First-principles data

Calculations on an As_Si-Cl_C pair in 4H-SiC (C(h) and Si(h) sites, total moment 0 μB at q = +2 and 1 μB at q = +1, metastable geometry at q = +2) with DD-r2SCAN (remark: other motions may carry the capture; the carrier moves to other atoms on the way, and a lower barrier may exist; depends on the cell's size; such barriers missed their lab check, and real ones can be far lower) yield a Marcus electron-capture barrier, q = +2 of 0.16 eV.

Calculations on a C_Si-C_Si pair in beta-Si3N4 (spin-polarized, total moment 0 μB at charge state -2 and 1 μB at charge state -3, not the lowest-energy structure but a metastable one at charge state -2) with DD-r2SCAN (remark: it has rearranged away from the named sites; one charge is never the lowest (negative U); other motions may carry the capture; the carrier changes its orbital on the way; one vibration describes it poorly; such barriers missed their lab check, and real ones can be far lower) yield a Marcus barrier for hole capture in charge state -3 of 0.40 eV.

Calculations on an Y_Al-V_O pair in α-Al2O3 (spin-polarized, total moment 0 μB at charge state +2 and 1 μB at charge state +1, not the lowest-energy structure but a metastable one at charge state +1) with DD-r2SCAN (remark: such barriers missed their lab check, and real ones can be far lower) yield a Marcus electron-capture barrier, q = +2 of 2.44 eV, a classical barrier for hole capture at charge state +1 (configuration-coordinate diagram) of 1.87 eV and a Marcus barrier for hole capture in charge state +1 of 1.68 eV.

With DD-r2SCAN, we obtain for Ge on Hf's site in HfZrO4 (space group Pc) (net spin 0 μB at charge 0 and 1 μB at charge -1) (remark: one charge is never the lowest (negative U); one vibration describes it poorly; the host also self-traps holes; from an extrapolated curve; such barriers missed their lab check, and real ones can be far lower) a Marcus barrier for hole capture in charge state -1 of 0.83 eV.

Calculations on the As_O defect in c-In2O3 (spin-polarized, total moment 0 μB at charge state +3 and 1 μB at charge state +2, not the lowest-energy structure but a metastable one at charge state +3) with HISS (remark: it has rearranged away from the named sites; a lower electronic state was found; one charge is never the lowest (negative U); one vibration describes it poorly; the host also self-traps holes; from an extrapolated curve; such barriers missed their lab check, and real ones can be far lower) yield a Marcus barrier for hole capture in charge state +2 of 0.01 eV.

With HSE06, we obtain for Mg on Zr's site in monoclinic ZrO2 (space group P21/c) (net spin 1 μB at charge +1 and 0 μB at charge 0) (remark: the same atoms are lower as another defect; from an extrapolated curve; such barriers missed their lab check, and real ones can be far lower) a Marcus electron-capture barrier, q = +1 of 2.25 eV.

With HSE06, we obtain for a vacancy of Ga next to interstitial H in beta-Ga2O3 (space group C2/m) (on the Ga site with 4 O neighbours at a mean 1.84 Å, net spin 1 μB at charge -1 and 0 μB at charge -2, in a metastable form at charge -1) (remark: the carrier changes its orbital on the way; the host also self-traps holes; such barriers missed their lab check, and real ones can be far lower) a Marcus barrier for hole capture in charge state -2 of 0.02 eV.

With HISS, we obtain for a vanadium atom occupying a lanthanum lattice site in hexagonal La2O3 (space group P-3m1, no. 164) (net spin moment: 0 μB for charge +2, 1 μB for charge +1) (remark: such barriers missed their lab check, and real ones can be far lower) a Marcus electron-capture barrier, q = +2 of 0.55 eV.

Calculations on the Pt_Zn defect in wurtzite ZnO (net spin moment: 2 μB for charge +2, 1 μB for charge +1) with HISS (remark: the spin is unsure; such barriers missed their lab check, and real ones can be far lower) yield a Marcus electron-capture barrier, q = +2 of 0.46 eV, a classical barrier for hole capture at charge state +1 (configuration-coordinate diagram) of 0.01 eV and a Marcus barrier for hole capture in charge state +1 of 0.00 eV.

Calculations on the Os_Ti defect in rutile TiO2 (net spin moment: 2 μB for charge +2, 3 μB for charge +1) with HISS (remark: the carrier changes its orbital on the way; depends on the cell's size; the host also self-traps holes; such barriers missed their lab check, and real ones can be far lower) yield a Marcus barrier for hole capture in charge state +1 of 0.06 eV.

With DD-r2SCAN, we obtain for a Pt_Si-F_i pair in diamond cubic Si (space group Fd-3m, no. 227) (spin-polarized, total moment 0 μB at charge state +1 and 1 μB at charge state 0, not the lowest-energy structure but a metastable one at charge state +1) (remark: such barriers missed their lab check, and real ones can be far lower) a Marcus electron-capture barrier, q = +1 of 0.53 eV and a Marcus barrier for hole capture in charge state 0 of 0.43 eV.

With HSE06, we obtain for the O_C defect in cubic diamond (C) (net spin moment: 1 μB for charge +1, 0 μB for charge 0) (remark: the spin is unsure; may be a broken-symmetry spin state; the carrier changes its orbital on the way; such barriers missed their lab check, and real ones can be far lower) a Marcus electron-capture barrier, q = +1 of 1.71 eV.